LDA gives Cl substituting for O (site 3 of 4) in YBCO (YBa2Cu3O7) (14.3% Cl) (remark: doubtful) a density of states N(E) averaged over approximately E_F ± 0.4 eV of 0.483 states/eV per atom.